{"compound": "diamond cubic Si", "space_group": "Fd-3m, no. 227", "system": "Cr interstitial neighboring substitutional Ga, charge 0, spin 5/2, about C3v symmetry, nucleus: Si with 4 Si at 2.32 to 2.35 Å, 4.82 Å from the atom with the most spin, mean of 3 alike", "method": "PBEsol on HSE06 geometries", "spin density integrated over the atom's Voronoi cell [electrons]": 0.029}
{"compound": "m-HfO2", "system": "Sn substitutional on Hf neighboring a N substitutional on O, charge +2, spin 1/2, on the O site with 3 Hf at a mean 2.08 Å, about C1 symmetry, nucleus: Sn with 6 O at 2.01 to 2.21 Å, part of the defect, 3.15 Å from the atom with the most spin", "method": "PBEsol on HSE06 geometries", "spin density integrated over the atom's Voronoi cell [electrons]": 0.000}